- Th<sub>2</sub>NiAs<sub>2</sub>Po<sub>4</sub> [Amm2]: r2SCAN+rVV10 density 9.91 g/cm³, cohesive energy 4.52 eV/atom, states at Fermi level 0.275 per eV per atom
- Na2NiF6 [P321]: r2SCAN meta-GGA density 3.10 g/cm³, energy above competing phases -125 meV/atom, cohesive energy 3.74 eV/atom
- Ba2Bi3 [Immm]: r2SCAN+rVV10 density 7.78 g/cm³, energy above competing phases -14 meV/atom, cohesive energy 3.37 eV/atom, states at Fermi level 0.45 per eV per atom
- PrCo3O6 [Cm]: r2SCAN meta-GGA density 5.99 g/cm³, energy above competing phases -1 meV/atom
- BaPtBi [P2<sub>1</sub>3]: r2SCAN+rVV10 density 9.44 g/cm³, energy above competing phases 67 meV/atom, cohesive energy 4.44 eV/atom, states at Fermi level 0.24 per eV per atom
- Ca<sub>3</sub>NH<sub>3</sub> [Pm-3m]: r2SCAN meta-GGA density 2.01 g/cm³, energy above competing phases 65 meV/atom, cohesive energy 3.34 eV/atom
- NbSe (niobium monoselenide) [P-6m2]: r2SCAN+rVV10 density 8.07 g/cm³, energy above competing phases 199 meV/atom, cohesive energy 5.45 eV/atom, states at Fermi level 0.67 per eV per atom
- Hg<sub>3</sub>CdAs<sub>2</sub>I<sub>2</sub> [Pmc2<sub>1</sub>]: r2SCAN+rVV10 density 7.09 g/cm³, energy above competing phases 30 meV/atom, cohesive energy 1.81 eV/atom
- Ca<sub>2</sub>Sn<sub>3</sub>O<sub>8</sub> [C2/m]: r2SCAN meta-GGA density 5.20 g/cm³, energy above competing phases 17 meV/atom, cohesive energy 5.16 eV/atom
- orthorhombic zinc monoantimonide [Pbca]: r2SCAN meta-GGA density 6.35 g/cm³, energy above competing phases 1 meV/atom, cohesive energy 2.08 eV/atom [experiment: density = 6.33 g/cm³ (300 K)]
- Li4Ca3Si4 [Immm]: r2SCAN+rVV10 density 1.96 g/cm³, energy above competing phases 106 meV/atom, cohesive energy 3.29 eV/atom, states at Fermi level 0.67 per eV per atom
- NaBiTi<sub>2</sub>O<sub>6</sub> (NBT) [P4mm]: r2SCAN meta-GGA density 5.99 g/cm³, energy above competing phases 60 meV/atom, cohesive energy 5.57 eV/atom [experiment: Na0.5Bi0.5TiO3 (alloy, rhombohedral perovskite, R3c): density = 6.01 g/cm³ (ceramic, X-ray density, powder XRD Rietveld)]
- La2AcTl [P4/mmm]: r2SCAN+rVV10 density 8.76 g/cm³, energy above competing phases 52 meV/atom, cohesive energy 3.94 eV/atom, states at Fermi level 1.60 per eV per atom
- Li3CoF5 [P21]: r2SCAN+U density 3.49 g/cm³
- KLiTe [P6<sub>3</sub>/mmc]: r2SCAN+rVV10 density 3.15 g/cm³, cohesive energy 2.90 eV/atom
- AgAuF<sub>4</sub> (silver tetrafluoroaurate) [I4/mcm]: r2SCAN meta-GGA density 7.17 g/cm³, energy above competing phases -87 meV/atom, cohesive energy 2.92 eV/atom
- Cs<sub>2</sub>PaF<sub>7</sub> [C2/c]: r2SCAN meta-GGA density 5.67 g/cm³, energy above competing phases -39 meV/atom, cohesive energy 5.16 eV/atom
- Rb<sub>2</sub>TlInBr<sub>6</sub> [Fm-3m]: r2SCAN+rVV10 density 4.29 g/cm³, energy above competing phases 65 meV/atom, cohesive energy 2.92 eV/atom
- β-rhenium(IV) oxide: r2SCAN meta-GGA density 11.61 g/cm³, energy above competing phases -75 meV/atom, cohesive energy 6.05 eV/atom [experiment: density = 11.4 g/cm³ (orthorhombic, high-temperature form)]
- Na2CaCdSb2 [Pmc21]: r2SCAN meta-GGA density 4.44 g/cm³, energy above competing phases 64 meV/atom, cohesive energy 2.42 eV/atom
- K<sub>2</sub>Zn(N<sub>3</sub>)<sub>4</sub> [I-42m]: r2SCAN meta-GGA density 2.01 g/cm³, energy above competing phases 197 meV/atom, cohesive energy 3.96 eV/atom
- RbSrBiO<sub>3</sub> [P3]: r2SCAN meta-GGA density 5.67 g/cm³, energy above competing phases -23 meV/atom, cohesive energy 4.22 eV/atom
- NdAl3(BO3)4 [R32]: r2SCAN meta-GGA density 4.16 g/cm³, energy above competing phases -13 meV/atom [experiment: density = 4.15 g/cm³ (huntite, from lattice constants)]
- KMgP [P4/nmm]: r2SCAN+rVV10 density 2.12 g/cm³, energy above competing phases -172 meV/atom, cohesive energy 2.91 eV/atom
- CaPb [P4/mmm]: r2SCAN meta-GGA density 6.98 g/cm³, energy above competing phases -40 meV/atom, cohesive energy 3.11 eV/atom, states at Fermi level 0.33 per eV per atom
- Ba<sub>2</sub>CdTe<sub>3</sub> [Pnma]: r2SCAN+rVV10 density 5.70 g/cm³, energy above competing phases -7 meV/atom, cohesive energy 3.80 eV/atom
- SrGa<sub>3</sub>Ge [I4mm]: DFT (PBEsol) density 5.81 g/cm³, states at Fermi level 0.26 per eV per atom
- Na<sub>2</sub>Be(CO<sub>3</sub>)<sub>2</sub> [C2]: r2SCAN meta-GGA density 2.29 g/cm³, cohesive energy 5.45 eV/atom
- InNb<sub>2</sub>S<sub>4</sub> [R-3m]: r2SCAN+rVV10 density 5.11 g/cm³, cohesive energy 5.20 eV/atom, states at Fermi level 0.481 per eV per atom
- Zr<sub>2</sub>SnO<sub>6</sub> [C2/m]: r2SCAN+rVV10 density 5.89 g/cm³, energy above competing phases 150 meV/atom, cohesive energy 6.65 eV/atom
- Li<sub>3</sub>AgS<sub>2</sub> [Ibam]: r2SCAN+rVV10 density 3.14 g/cm³, cohesive energy 3.51 eV/atom
- Ti<sub>2</sub>MoIr [Fm-3m]: r2SCAN meta-GGA density 10.59 g/cm³, energy above competing phases -30 meV/atom, cohesive energy 6.21 eV/atom, states at Fermi level 0.94 per eV per atom